At the r2SCAN+rVV10//rev-vdW-DF2 level, CH3O* → HCHO* + H* on the Si-terminated NiSi2(111) surface (remark: not checked against measurements) shows a ΔE of reaction with adsorbates at infinite separation of 0.74 eV.